DFT results

We ran r²SCAN+rVV10 on a ferroelectric Pca2_1 Hf₀.₅Zr₀.₅O₂(001) film sandwiched between N-terminated TiN(111) electrodes under short-circuit conditions (8 cation planes thick, ordered alloy, rock-salt TiN strained to fit the film, abrupt single-domain model, polarization counted from cubic fluorite, with 1/2 O removed for each outermost cation at its top interface, polarized toward the top interface, at the interface that the polarization points away from) (remark: not checked against measurements; an electrode reconstructed) and found that its area-normalised count of contacts from film oxygen to electrode titanium is 8.8 per nm², its shortest contact distance between film O and electrode Ti atoms is 1.96 Å, its average O(film)–Ti(electrode) bond length is 2.09 Å, its area-normalised count of contacts from film hafnium to electrode titanium is 5.0 per nm², its shortest contact distance between film Hf and electrode Ti atoms is 3.12 Å and its average Hf(film)–Ti(electrode) bond length is 3.51 Å.